DFT results

Mn4AlGeC2 [P-6m2] was studied in r2SCAN with spin–orbit coupling, where its magnetic anisotropy energy density equals 0.24 MJ/m³ and its anisotropy energy E_ani equals 0.034 meV per magnetic atom.
Ga vacancy in GaAl2P3 [Cc] was studied in HSE06 (remark: further charges may be stable), where its (3+/+) thermodynamic transition level above the valence band edge equals 0.55 eV, its (3+/+) thermodynamic transition level below the conduction band edge equals 1.74 eV, its (+/-) thermodynamic transition level above the valence band edge equals 1.21 eV, its (+/-) thermodynamic transition level below the conduction band edge equals 1.08 eV, its (-/2-) thermodynamic transition level above the valence band edge equals 1.24 eV and its (-/2-) thermodynamic transition level below the conduction band edge equals 1.05 eV.
sodium calcium iridium oxide (NaCa3IrO6) [R-3c] was studied in r²SCAN, where its paramagnetic Curie–Weiss temperature equals 10 K.
A nearest-neighbor Si_Al–Mg_Al pair in rhombohedral LaAlO3 was studied in HSE06 (remark: a level of Mg_Al–Si_Al may be missing), where its Eb (positive = bound) for EF at the VBM equals -0.03 eV, its Eb (positive = bound) for EF at midgap equals 0.29 eV and its Eb (positive = bound) for EF at the CBM equals 0.29 eV.
actinium nickel osmium oxide (AcNiOsO6) [P312] was studied in r2SCAN+U, where its EFG Vzz (Os) equals -31.9 ×10²¹ V/m², its Os quadrupolar asymmetry parameter ηQ equals 0.00, its magnitude of e²qQ/h at the Os site equals 663 MHz and its highest NQR transition frequency for Os equals 332 MHz.
The Mössbauer signal from 193Ir nuclei in intermetallic BaHfIr [P4/nmm] was studied in r²SCAN, where its quadrupole splitting (QS) at the Ir site equals 0.37 mm/s, its EFG Vzz (Ir) equals 2.43 ×10²¹ V/m² and its Ir quadrupolar asymmetry parameter ηQ equals 0.00.
A N_O center in Ba3(BO3)P [P6_3/mmc] (in the growth environment that most promotes this defect) was studied in r2SCAN with HSE06 band edges (remark: further charges may be stable), where its defect formation energy at mid-gap equals 0.79 eV.
Within HSE06 with spin–orbit coupling, conduction electrons in yttrium zinc germanide (YZnGe) [P6_3/mmc] is found to have an absolute Seebeck coefficient S(T = 600 K) at doping level N = 1e+21 cm⁻³ of -12 uV/K.
Within r²SCAN, intermetallic Hf3PdAu2Al3 [P-62m] is found to have an EFG Vzz (Au) of -18.9 ×10²¹ V/m², an Au quadrupolar asymmetry parameter ηQ of 0.00, a magnitude of e²qQ/h at the Au site of 251 MHz and a highest NQR transition frequency for Au of 125 MHz.
a film of BaAu2O4(112) (I4_1/a) on NiF2(110) (P4_2/mnm) was studied in r2SCAN+rVV10, where its work of separation (WoS) equals 1.13 J/m2 and its interfacial dipole shift equals -1.11 eV.
GeIrSe [P2_1/c] was studied in r²SCAN, where its magnitude of e²qQ/h at the Ir site equals 291 MHz and its highest NQR transition frequency for Ir equals 147 MHz.
intermetallic PtCu3Zn4 [Pmma] was studied in r²SCAN, where its EFG Vzz (Pt) equals 7.77 ×10²¹ V/m² and its Pt quadrupolar asymmetry parameter ηQ equals 0.28.
Within r²SCAN, intermetallic HfPd4Pt4 [I4/mmm] is found to have an EFG Vzz (Hf) of -6.84 ×10²¹ V/m², a magnitude of e²qQ/h at the Hf site of 557 MHz and a highest NQR transition frequency for Hf of 119 MHz.
Within r2SCAN0, half-Heusler TiNiSn [F-43m] is found to have an enthalpy of formation of -0.6 eV atom⁻¹.
yttrium cobalt germanide (YCo4Ge2) [P4_2/mnm] was studied in r²SCAN, where its spin-wave stiffness equals 582 meV Å² and its exchange stiffness coefficient equals 14 pJ/m.
Electrons in 19H-SiC [P3m1] was studied in HSE06 with spin–orbit coupling, where its absolute Seebeck coefficient S(T = 300 K) at doping level N = 1e+18 cm⁻³ equals -462 uV/K, its absolute Seebeck coefficient S(T = 300 K) at doping level N = 1e+19 cm⁻³ equals -266 uV/K, its absolute Seebeck coefficient S(T = 300 K) at doping level N = 1e+20 cm⁻³ equals -104 uV/K and its absolute Seebeck coefficient S(T = 300 K) at doping level N = 1e+21 cm⁻³ equals -23 uV/K.
Ba2MnSe2F2 [P-4m2] was studied in r2SCAN with spin–orbit coupling, where its magnetic anisotropy energy density equals 0.031 MJ/m³ and its anisotropy energy E_ani equals 0.032 meV per magnetic atom.
intermetallic Sr2PtAu3In4 [P-4m2] was studied in r²SCAN, where its EFG Vzz (Pt) equals 9.62 ×10²¹ V/m² and its Pt quadrupolar asymmetry parameter ηQ equals 0.00.
P on O's site in B-Ta2O5 [C2/c] (site 8f at 0.11 0.45 0.97, in the growth that favours it most) was studied in r2SCAN with HSE06 band edges (remark: further charges may be stable), where its E_f(q = +1, EF = E_VBM) equals 0.55 eV.
barium ruthenium vanadium oxide (BaRuVO6) [P312] was studied in r2SCAN with spin–orbit coupling, where its orbital moment μL of Ru for spins parallel to [0.06 0 1] equals -0.013 μ_B, its orbital moment μL of V for spins parallel to [0.06 0 1] equals -0.003 μ_B, its orbital moment μL of O for spins parallel to [0.06 0 1] equals 0.004 μ_B, its orbital moment μL of Ru for spins parallel to [1 0 −0.05] equals -0.016 μ_B, its orbital moment μL of V for spins parallel to [1 0 −0.05] equals 0.002 μ_B and its orbital moment μL of O for spins parallel to [1 0 −0.05] equals 0.003 μ_B.
Within r²SCAN, barium rhodium iridium arsenide (BaRhIrAs2) [I-4m2] is found to have an EFG Vzz (Ir) of 2.01 ×10²¹ V/m², an Ir quadrupolar asymmetry parameter ηQ of 0.00, a magnitude of e²qQ/h at the Ir site of 39.6 MHz and a highest NQR transition frequency for Ir of 19.8 MHz.
Within r2SCAN+rVV10 with HSE06 band edges, an AlInAs2(112) (P-4m2) [zincblende (110)]/Bi4Si3O12(110) (I-43d) junction (remark: this method missed its lab check) is found to have a conduction band offset (AlInAs2 relative to Bi4Si3O12) of -1.04 eV.
intermetallic Ti2MnCo [Fm-3m] was studied in r²SCAN, where its AFM ordering temperature (TN) equals 214 K, its mean-field ordering temperature equals 268 K, its paramagnetic Curie–Weiss temperature equals 68 K and its max. magnon speed equals 59 km s⁻¹.
intermetallic PdAg2Au [I4/mmm] was studied in r²SCAN, where its EFG Vzz (Au) equals 7.75 ×10²¹ V/m², its Au quadrupolar asymmetry parameter ηQ equals 0.00, its magnitude of e²qQ/h at the Au site equals 102 MHz and its highest NQR transition frequency for Au equals 51.2 MHz.
Within r²SCAN, manganese iridium sulfide (MnIrS3) [R-3] is found to have an EFG Vzz (Ir) of 3.75 ×10²¹ V/m² and an Ir quadrupolar asymmetry parameter ηQ of 0.00.
Sc3Co2Pt [P4/mmm] was studied in r2SCAN with spin–orbit coupling, where its magnetic anisotropy energy density equals -0.10 MJ/m³ and its anisotropy energy E_ani equals -0.032 meV per magnetic atom.
The 197Au Mössbauer spectrum of CuAuSb [P4/nmm] was studied in r²SCAN, where its quadrupole splitting (QS) at the Au site equals -0.41 mm/s, its EFG Vzz (Au) equals -3.84 ×10²¹ V/m² and its Au quadrupolar asymmetry parameter ηQ equals 0.00.
a-Cu–Zr (55 at.% Cu and 45 at.% Zr) was studied in r²SCAN (remark: a learned potential made the glass; the density missed its lab check), where its Young's modulus (Y) equals 72.585 GPa, its mean coordination by solid-angle shells equals 12.067 and its mean bond length by solid-angle shells equals 2.869 Å.
Within r²SCAN, intermetallic WPt6In [P4/mmm] is found to have an EFG Vzz (W) of -1.24 ×10²¹ V/m².
C10H4F2 [P2_1/c] was studied in r2SCAN+rVV10, where its mean Bader effective charge QB of H equals 0.15 e.
Within r2SCAN with spin–orbit coupling, intermetallic MnPd3Al2 [P4/mmm] is found to have a magnetic anisotropy energy density of -0.23 MJ/m³ and an anisotropy energy E_ani of -0.12 meV per magnetic atom.
Within r²SCAN, Cu2SiSeS2 [Imm2] is found to have a hole effective mass including the polaron correction of 1.0 m₀.